Compound; Space group; Theory; Bulk elastic modulus [GPa]; measured
BiSb2Te3; P-3m1, No. 164; r2SCAN+D4; 30; -
HgMn2Te4; Fd-3m, No. 227; DFT-r2SCAN; 47; -
Zr4TcZn3; P4/mmm, No. 123; DFT-r2SCAN; 125; -
moganite (silica); -; DFT-r2SCAN; 26; SiO2 (amorphous): bulk modulus = 36 GPa
D019 Fe3Ge; -; DFT-r2SCAN; 141; -
Bi4TeSe2; R-3m, No. 166; r2SCAN+D4; 35; -
YAuSi; P6_3/mmc, No. 194; DFT-r2SCAN; 107; -
Mn6Co5Ge; P3m1, No. 156; DFT-r2SCAN; 155; -
MgV3O8; P2_1/c, No. 14; r2SCAN+U; 104; -
Sr3Ag6Cd5; Immm; DFT-r2SCAN; 52; -
Rb2CuTaSe4; Fddd; DFT-r2SCAN; 18; -
Mg3NF3; Pm-3m, No. 221; DFT-r2SCAN; 120; -
Zr3SiN; Cmcm, No. 63; DFT-r2SCAN; 170; -
Er2CuS; Cmcm; DFT-r2SCAN; 92; -
BaZr4(AsO4)6; R-3, No. 148; DFT-r2SCAN; 47; -
ScNi4P3; P4/mmm, No. 123; DFT-r2SCAN; 180; -